Formula, Symmetry, Case, Method, Remark, Conduction band minimum below the vacuum level [eV]
rhombohedral Sb2Se2Te, R3m, "2D slab, number of layers: 1", PBE+D3(BJ), doubtful, 4.65
trigonal GaBP2, P3m1, "(11-20)-oriented surface, 5.2 Å slab", hybrid DFT (HSE06), -, 5.06